Computed values

With r2SCAN+rVV10, we obtain for the 8-formula-unit SrTiO3 perovskite supercell with 4 Ca substituted for Sr (one quasi-random arrangement, film strained -2% biaxially in the (111) plane, P1 structure) (remark: not checked against measurements) an ECN of Ca of 8.2, a maximum displacement d_max of Ca from its ideal site of 0.13 Å, an average distance from Ti to its bonded neighbors of 1.939 Å, a shortest nearest-neighbour bond length at Ti sites of 1.902 Å, an ECN of Ti of 6 and a maximum displacement d_max of Ti from its ideal site of 0.04 Å.